{"formula": "gas-phase dissociative ionization e⁻ + SnEt3 → SnEt2⁺ + C2H5 + 2 e⁻", "xc": "r²SCAN-D4//ωB97X-D3(BJ)", "remark": "not checked against measurements", "thermodynamic threshold energy at 0 K [eV]": 8.67}
{"formula": "dissociative electron attachment to gas-phase Ni(CO)3(PH3) producing Ni(CO)2(PH3)⁻ and CO", "xc": "r²SCAN-D4//ωB97X-D3(BJ)", "remark": "not checked against measurements; the double hybrid and the other functionals disagree", "thermodynamic threshold energy at 0 K [eV]": 0.61}
{"formula": "the gas-phase dissociative electron attachment e⁻ + InH3(CO) → InH3⁻ + CO", "xc": "PBE0-D3(BJ)//ωB97X-D3(BJ)", "remark": "not checked against measurements", "thermodynamic threshold energy at 0 K [eV]": -0.33}
{"formula": "gas-phase dissociative ionization e⁻ + Rh(C5Me5)(CO) → Rh(C5Me5) + CO⁺ + 2 e⁻", "xc": "B2GP-PLYP-D3(BJ)//ωB97X-D3(BJ)", "remark": "not checked against measurements; a ground state's spin is unsure", "thermodynamic threshold energy at 0 K [eV]": 16.57}
{"formula": "gas-phase dissociative electron attachment e⁻ + GaMe2(PH3) → GaMe(PH3)⁻ + CH3", "xc": "PBE0-D3(BJ)//ωB97X-D3(BJ)", "remark": "not checked against measurements; a structure keeps a stray imaginary mode", "thermodynamic threshold energy at 0 K [eV]": 1.57}
{"formula": "reaction HfF3(OH)(g) + e⁻ → HfF2(OH)⁺(g) + F(g) + 2e⁻", "xc": "r²SCAN-D4//ωB97X-D3(BJ)", "remark": "not checked against measurements", "thermodynamic threshold energy at 0 K [eV]": 14.37}
{"formula": "reaction Mo(OAc)3(g) + e⁻ → Mo(OAc)2(g) + OAc⁻(g)", "xc": "PBE0-D3(BJ)//ωB97X-D3(BJ)", "remark": "not checked against measurements", "thermodynamic threshold energy at 0 K [eV]": 0.94}
{"formula": "gas-phase dissociative attachment (e + GeCl4(NH3) → Cl + GeCl3(NH3)⁻, anion made up of weakly associated fragments)", "xc": "ωB97M-V//ωB97X-D3(BJ)", "remark": "not checked against measurements", "thermodynamic threshold energy at 0 K [eV]": -0.24}
{"formula": "dissociative ionization of gaseous Ir(N2) by electron impact yielding Ir⁺ + N2 + 2 e⁻", "xc": "CCSD(T)//ωB97X-D3(BJ)", "remark": "not checked against measurements; a large triples correction; a ground state's spin is unsure", "thermodynamic threshold energy at 0 K [eV]": 9.59}
{"formula": "reaction MoOF3(g) + e⁻ → MoF3⁺(g) + O(g) + 2e⁻", "xc": "ωB97M-V//ωB97X-D3(BJ)", "remark": "not checked against measurements", "thermodynamic threshold energy at 0 K [eV]": 15.34}
{"formula": "gas-phase dissociative ionization e⁻ + Ru(allyl)(cod) → Ru(cod)⁺ + allyl + 2 e⁻", "case": "cod: 1,5-cyclooctadiene", "xc": "ωB97M-V//ωB97X-D3(BJ)", "remark": "not checked against measurements", "thermodynamic threshold energy at 0 K [eV]": 8.89}
{"formula": "gas-phase ion-pair formation e⁻ + Mg(NH2)(OiPr) → Mg(OiPr)⁺ (rearranged) + NH2⁻ + e⁻", "xc": "r²SCAN-D4//ωB97X-D3(BJ)", "remark": "not checked against measurements", "thermodynamic threshold energy at 0 K [eV]": 9.89}
{"formula": "gas-phase electron-impact dissociative ionization e + MoF5(SH) → MoF5⁺ + SH + 2e", "xc": "PBE0-D3(BJ)//ωB97X-D3(BJ)", "remark": "not checked against measurements", "thermodynamic threshold energy at 0 K [eV]": 11.33}
{"formula": "gas-phase dissociative electron attachment e⁻ + LaCl2(OiPr) → LaCl2 + OiPr⁻", "xc": "PBE0-D3(BJ)//ωB97X-D3(BJ)", "remark": "not checked against measurements", "thermodynamic threshold energy at 0 K [eV]": 3.23}
{"formula": "gas-phase dissociative attachment (e + GaCl3(CO) → Cl + GaCl2(CO)⁻, anion made up of weakly associated fragments)", "xc": "r²SCAN-D4//ωB97X-D3(BJ)", "remark": "not checked against measurements", "thermodynamic threshold energy at 0 K [eV]": 1.37}
{"formula": "gas-phase dissociative electron attachment e⁻ + Hf(NEtMe)2 → Hf(NEtMe) + NEtMe⁻", "xc": "ωB97M-V//ωB97X-D3(BJ)", "remark": "not checked against measurements", "thermodynamic threshold energy at 0 K [eV]": 3.21}
{"formula": "gas-phase dissociative electron attachment e⁻ + TiCpF → TiCp + F⁻", "xc": "ωB97M-V//ωB97X-D3(BJ)", "remark": "not checked against measurements; a ground state's spin is unsure", "thermodynamic threshold energy at 0 K [eV]": 3.42}
{"formula": "appearance of Cl⁺ from gaseous SbHCl2 under electron impact (co-products: SbHCl + 2 e⁻)", "xc": "CCSD(T)//ωB97X-D3(BJ)", "remark": "not checked against measurements", "thermodynamic threshold energy at 0 K [eV]": 16.17}
{"formula": "gas-phase dissociative ionization e⁻ + SiEtF3 → SiF3⁺ + C2H5 + 2 e⁻", "xc": "CCSD(T)//ωB97X-D3(BJ)", "remark": "not checked against measurements", "thermodynamic threshold energy at 0 K [eV]": 13.27}
{"formula": "appearance of O⁺ from gaseous SbOF under electron impact (co-products: SbF + 2 e⁻)", "xc": "CCSD(T)//ωB97X-D3(BJ)", "remark": "not checked against measurements", "thermodynamic threshold energy at 0 K [eV]": 18.28}
{"formula": "gas-phase dissociative ionization e⁻ + Hf(NMe2)3(OMe) → Hf(NMe2)3⁺ + OCH3 + 2 e⁻", "xc": "r²SCAN-D4//ωB97X-D3(BJ)", "remark": "not checked against measurements", "thermodynamic threshold energy at 0 K [eV]": 10.28}
{"formula": "H⁻ + CCl2CCl⁺ ion-pair channel of gas-phase C2HCl3 under electron impact", "case": "parent molecule: trichloroethylene", "xc": "ωB97M-V//ωB97X-D3(BJ)", "remark": "not checked against measurements", "thermodynamic threshold energy at 0 K [eV]": 12.64}
{"formula": "the gas-phase ion-pair formation e⁻ + GeH2(NMe3) → GeH2⁻ + NMe3⁺ + e⁻", "xc": "ωB97M-V//ωB97X-D3(BJ)", "remark": "not checked against measurements", "thermodynamic threshold energy at 0 K [eV]": 7.87}
{"formula": "dissociative attachment of a free electron to HN3 (gas phase, products NNN⁻ and H)", "case": "parent molecule: hydrazoic acid", "xc": "CCSD(T)//ωB97X-D3(BJ)", "remark": "not checked against measurements", "thermodynamic threshold energy at 0 K [eV]": 1.16}
{"formula": "gas-phase dissociative ionization e⁻ + Ti(tBu)Cl3 → Ti(tBu)Cl2 + Cl⁺ + 2 e⁻", "xc": "ωB97M-V//ωB97X-D3(BJ)", "remark": "not checked against measurements", "thermodynamic threshold energy at 0 K [eV]": 17.13}
{"formula": "gas-phase ion-pair formation e⁻ + BCl2(OtBu) → BCl2⁻ + OtBu⁺ (rearranged) + e⁻", "xc": "B2GP-PLYP-D3(BJ)//ωB97X-D3(BJ)", "remark": "not checked against measurements", "thermodynamic threshold energy at 0 K [eV]": 10.42}
{"formula": "the gas-phase ion-pair formation e⁻ + Ti(O)H2 → Ti(O)H⁺ + H⁻ + e⁻", "xc": "PBE0-D3(BJ)//ωB97X-D3(BJ)", "remark": "not checked against measurements", "thermodynamic threshold energy at 0 K [eV]": 9.66}
{"formula": "I⁻ + InF⁺ ion-pair channel of gas-phase InFI under electron impact", "xc": "B2GP-PLYP-D3(BJ)//ωB97X-D3(BJ)", "remark": "not checked against measurements", "thermodynamic threshold energy at 0 K [eV]": 7.88}
{"formula": "the gas-phase dissociative electron attachment e⁻ + IrH(PF3)2 → IrH(PF3) + PF3⁻", "xc": "ωB97M-V//ωB97X-D3(BJ)", "remark": "not checked against measurements", "thermodynamic threshold energy at 0 K [eV]": 2.32}
{"formula": "gas-phase dissociative electron attachment e⁻ + RhCp(OH2) → RhCp⁻ + H2O", "xc": "PBE0-D3(BJ)//ωB97X-D3(BJ)", "remark": "not checked against measurements", "thermodynamic threshold energy at 0 K [eV]": -0.09}
{"formula": "the gas-phase dissociative electron attachment e⁻ + SiF2Br → SiFBr⁻ + F", "xc": "r²SCAN-D4//ωB97X-D3(BJ)", "remark": "not checked against measurements", "thermodynamic threshold energy at 0 K [eV]": 3.76}
{"formula": "appearance of F⁺ from gaseous SbFBr under electron impact (co-products: SbBr + 2 e⁻)", "xc": "B2GP-PLYP-D3(BJ)//ωB97X-D3(BJ)", "remark": "not checked against measurements", "thermodynamic threshold energy at 0 K [eV]": 21.65}